DFT results

Os2B in P63/mmc, (20-23) face | r²SCAN | specific surface energy: 3.46 J/m^2
BiTeSe3 in P21/m, (31-1) face | r2SCAN+rVV10 (remark: perhaps lowered by a distortion) | specific surface energy: 0.22 J/m^2